First-principles data

rock-salt YS (Fm-3m), (001) surface, 16.6 Å film; LDA (VWN); D(E) averaged from about 0.2 eV below to about 0.2 eV above EF: 0.412 states/eV per atom